First-principles data

Tricarbonyl(trimethylenemethane)ruthenium adsorbed on a full inhibitor layer of (dimethylamino)trimethylsilane (bound by SiMe3(NMe2) + H* → SiC3H9* + C2H7N; 2.8 per nm²), less one molecule per cell, on amorphous SiO2 with 4.1 OH/nm² (cell footprint 1.45 nm²) was studied in HSE06-D3(BJ)//r2SCAN+rVV10 (remark: not checked against measurements; one patch of a glass that a learned potential made; the slab has a lower form), where its molecular adsorption energy (negative if bound) equals -0.64 eV.
Within r²SCAN, an O atom (bonded to 1 In and 2 Ga; 3.86 Å from the defect) at an O vacancy (charge +2; the missing O was bonded to 3 In and 1 Zn; nearest metals In at 2.2 Å, In at 2.4 Å, In at 2.8 Å, In at 3.3 Å and Zn at 3.5 Å) in underdense amorphous InGaZnO4 of density 5.53 g/cm³ (remark: such values missed their lab check; a learned potential made the glass; includes a lasting rearrangement of the glass) is found to have a quadrupole coupling C_Q of ¹⁷O of 6.40 MHz and a field-gradient asymmetry η of 0.10.